DFT results

β-Si3N4(0001) with 6.0 × 10¹⁴ cm⁻² OH and 6.0 × 10¹⁴ cm⁻² NH, 3-hexyne adsorbed, supercell area of 1.50 nm² by r²SCAN+rVV10 (remark: the slab has a lower form) -> shortest distance from the molecule's C to the surface's H 2.10 Å, net Bader charge of the adsorbed molecule 0.05 e
amorphous SiO2 with 4.1 OH per nm², C6H6 adsorbed, 1.45 nm² cell by r²SCAN+rVV10 (remark: one patch of a glass that a learned potential made; the slab has a lower form) -> shortest distance from the molecule's C to the surface's H 2.33 Å, net Bader charge of the adsorbed molecule 0.04 e